compound	symmetry	system	method	remark	result
a 4-atom Au cluster on bare GaN(10-10)	-	lowest form found, unreacted with the surface	HSE06+D3(BJ)//r2SCAN+rVV10	the same calculation in r2SCAN+rVV10 missed its lab check; a larger cell may hold a lower, longer shape	energy gain per atom on clustering of isolated adatoms (positive if clustering is favourable) 0.76 eV; binding energy per atom relative to free atoms (positive = bound) 2.76 eV; fragmentation energy into adsorbed clusters of 2 and 2 atoms 0.51 eV
Co 4-atom cluster supported on TiN(111) with a complete NH layer occupying the next layer of N sites	-	lowest-energy non-flat-lying structure	r2SCAN+rVV10	an idealized termination	minimum Co-Co interatomic distance in the cluster 2.45 angstrom; shortest distance to a surface N atom 1.89 angstrom; Q_Bader of the cluster 1.04 e; Hirshfeld net spin population N↑ − N↓ of the cluster 2.9 μ_B; energy to detach the cluster from the support with its shape held frozen (positive if bound) 5.40 eV
ScNi2Ga	Fm-3m	single-crystalline, (001) top surface, in-plane current with I ⟂ [110], specularity parameter p = 0 at all surfaces	r2SCAN + a Boltzmann size-effect model	not checked against measurements; its bulk resistivity comes from a calculation that missed its lab check	thin-film resistivity at 295 K and 5 nm thickness 27.6 μΩ cm; thin-film resistivity at 295 K and 10 nm thickness 24.6 μΩ cm; thin-film resistivity at 295 K and 20 nm thickness 23.1 μΩ cm
gas-phase reaction AlCl2(OiPr) → AlCl(OiPr) + Cl	-	-	a collision-limit estimate on ωB97M-V//PBE0-D3(BJ)	not checked against measurements	upper limit of log10 k∞ (k∞ in s⁻¹) at 200 °C -37.9; upper limit of log10 k∞ (k∞ in s⁻¹) at 300 °C -28.3; upper limit of log10 k∞ (k∞ in s⁻¹) at 400 °C -21.6
In-Ga-O in the amorphous phase (In:Ga at. ratio 1:1)	-	O atom (bonded to 1 In and 2 Ga; 3.15 Å from the defect) at an O vacancy holding one H (charge +1; as H on metal; the missing O was bonded to 1 In and 2 Ga; nearest metals Ga at 1.7 Å, In at 2.2 Å, Ga at 2.8 Å, In at 3.4 Å and Ga at 3.6 Å)	LAK on r2SCAN geometries	such values missed their lab check; a learned potential made the glass; includes a lasting rearrangement of the glass	C_Q(¹⁷O) 3.97 MHz
aqueous cleavage of the Si-O bond of Si(CH3)3-OSi(OH)3 (a cluster model of a silylated oxide or low-k film) by HCl	-	direct mechanism with no adduct intermediate, 3 additional explicit waters, preformed etchant complex at 1 mol/L	r2SCAN-D4/SMD//B3LYP-D4	this method missed its lab check; the change with temperature is unreliable	per-bond log10 TST rate (rate in s⁻¹) for 1 M preassociated etchant at T = 80 °C -4.5
loss of one H atom from adsorbed (CH3)3CNH2 to the surface, forming (CH3)3CNH* and H*, on Si-terminated MoSi2(112) in the tetragonal phase	-	-	rev-vdW-DF2	this method missed its lab check	reaction barrier measured from the adsorbed reactant 1.01 eV; TS energy vs. gas-phase reactant -0.36 eV
amorphous InGaZnO4 of low density (4.75 g/cm³)	-	O atom (bonded to 1 In, 1 Ga and 1 Zn; to 1 In, 2 Ga and 1 Zn without the defect; 3.31 Å from the defect) at interstitial H (charge +1; as a hydroxyl; nearest metals In at 2.6 Å, In at 2.6 Å, Zn at 3.7 Å, Zn at 3.7 Å and Zn at 3.8 Å)	DFT (r2SCAN)	not checked against measurements; a learned potential made the glass; without the cell's charged background, about 0.2 eV higher per unit of positive charge; with the core hole its sign may differ	ΔEB(O 1s, initial state) with respect to the pristine-film O average -0.06 eV; O 1s binding energy shift without final-state effects, relative to the same atom in the absence of the defect -0.71 eV
short-circuited TiN(111)/Pca2_1-ZrO2(001)/TiN(111) heterostructure with each electrode terminated by its Ti plane	-	6 cation planes thick, rock-salt TiN strained to fit the film, abrupt single-domain model, polarization counted from cubic fluorite, at the interface that the polarization points away from	r2SCAN+rVV10	not checked against measurements	number of contacts from film O to electrode Ti, normalized by interface area 22.5 per nm²; d_min(O_film–Ti_electrode) 2.07 angstrom; ⟨d⟩ of O(film)–Ti(electrode) contacts 2.15 angstrom; number of contacts from film Zr to electrode Ti, normalized by interface area 26.3 per nm²; d_min(Zr_film–Ti_electrode) 2.90 angstrom; ⟨d⟩ of Zr(film)–Ti(electrode) contacts 3.44 angstrom
amorphous multicomponent oxide with In, Ga and Zn cations in a mole ratio of 5:1:6	-	Ga atom (neighbours O at 1.80, 1.85, 1.91 and 1.93 Å; nearest metal In at 3.02 Å; 1.91 Å from the defect) at an O vacancy (charge +1; the missing O was bonded to 1 In, 1 Ga and 2 Zn; nearest metals Ga at 1.9 Å, In at 2.0 Å, Zn at 2.0 Å, Zn at 2.8 Å and Zn at 2.9 Å)	LAK on r2SCAN geometries	a learned potential made the glass; it may ionize in a larger cell; this form is never the stable one in HSE06	Ns↑ − Ns↓ in the atom's PAW sphere 0.006 electrons; spin-up minus spin-down p occupancy of the atom's PAW sphere 0.013 electrons; d-projected spin population within the atomic PAW sphere 0.010 electrons
ScAl7N8	Cm	interstitial C atom (C_i), alloy with ordered site occupancies	G0W0 from r2SCAN + r2SCAN relaxation energies	a lower state may be missing; the host's gap may be too narrow; not converged with the cell's size; not checked against measurements	(2+/+) double donor level above the valence band 2.52 eV; (-/2-) double acceptor level above the valence band 4.39 eV
α-cristobalite SiO2(101) with 4.9 single silanols per nm²	-	MoO2Cl2 adsorbed on a full inhibitor layer of (dimethylamino)trimethylsilane (bound by SiMe3(NMe2) + H* → SiC3H9* + C2H7N; 2.5 per nm²), less one molecule per cell,, 1.63 nm² cell	optB88-vdW//r2SCAN+rVV10	not checked against measurements	adsorption energy for molecular (undissociated) adsorption, negative if favorable -0.81 eV